Computed values

According to r²SCAN, Ni-substituting Si at the [001] symmetric tilt Σ5 (210) grain boundary in CsCl-type NiAl (one solute atom per 0.73 nm²) (remark: not checked against measurements) has a solute binding energy at the most stable site relative to a substitutional site in bulk NiAl, negative if bound of -1.37 eV.